NaTlTc2O8 (I-4) by an optimally tuned hybrid with spin-orbit coupling -> theoretical VBM–CBM gap 4.25 eV
ZrSnS3 (Pnma), gap: HSE06, wavelength: 589, thickness: 500 by r2SCAN+rVV10 with independent particles and HSE06's gap, where absorption reaches 1 per μm (remark: 0.33 eV above the gap) -> photon energy at α = 1 × 10⁴ cm⁻¹ 1.86 eV
Rb3TbS3 (C2/m) by r²SCAN -> ΔH_f -1.69 eV per atom
ScRe (Pm-3m) by r²SCAN -> magnetic moment 0.00 μ_B/atom